BaPtZnIn (space group R3m), (11-20) face, 4.5 Å thick film; r²SCAN; surface energy σ: 0.7 J/m²
RbSnCl3 (space group Amm2), (010) face, 15.2 Å thick film; HSE (remark: doubtful: it includes the strain energy of another functional's geometry); surface energy σ: -0.1 J/m²
CaNiPN (space group P4/nmm), (100) face, 5.4 Å thick film; PET-OMat-S (machine-learned potential); surface energy σ: 1.2 J/m²
Ba2Au6Ge3 (space group P-62m), (10-10) face, 20.5 Å thick film; PET-OMAD-S (machine-learned potential); surface energy σ: 0.6 J/m²
GdF3 (space group Pnma), (100) surface, 9.8 Å film; PBEsol+SOC; surface energy σ: 1.0 J/m²
rock-salt NaCl (space group Fm-3m), (001) surface, 5.6 Å film; PET-OMAD-S (machine-learned potential); surface energy σ: 0.2 J/m²; vs measured: surface energy 0.3 J/m² ((001) face, extrapolated to 0 K, cleavage or contact angle)
RbIF (space group I4/mmm), (001) face, 10.3 Å thick film; PET-MAD-S 1.6 (machine-learned potential); surface energy σ: 1.0 J/m²
K2PbSnAs2 (space group P3m1), (11-20) surface, 8.4 Å film; r2SCAN+rVV10+SOC (remark: doubtful: it includes the strain energy of another functional's geometry); surface energy σ: 0.5 J/m²
SrPd2InSn (space group P4/nmm), (100) surface, 7.0 Å film; HSE (remark: doubtful: it includes the strain energy of another functional's geometry); surface energy σ: 0.8 J/m²
Cu3In (space group I4/mmm), (100) face, 7.6 Å thick film; mBEEF (remark: doubtful: it includes the strain energy of another functional's geometry); surface energy σ: 1.1 J/m²
CsMo3Te3 (space group P63/m), (0001) surface, 11.4 Å film; r²SCAN; surface energy σ: 0.7 J/m²
Ni3Sn2Sb (space group Cmcm), (110) face, 17.7 Å thick film; HSEsol (remark: doubtful: it includes the strain energy of another functional's geometry); surface energy σ: 1.5 J/m²
MgLaZn (space group P-62m), (10-10) surface, 12.7 Å film; HSE (remark: doubtful: it includes the strain energy of another functional's geometry); surface energy σ: 1.0 J/m²
Y2Co3Ge (space group P6_3/mmc), (10-10) face, 9.0 Å thick film; GGA-PBEsol; surface energy σ: 1.7 J/m²
Ta2CN (space group P-6m2), (11-20) surface, 7.4 Å film; LDA (remark: doubtful: it includes the strain energy of another functional's geometry); surface energy σ: 3.3 J/m²
Zr2V3Ru (space group P6_3/mmc), (10-10) face, 13.6 Å thick film; PET-OMAD-S (machine-learned potential); surface energy σ: 2.2 J/m²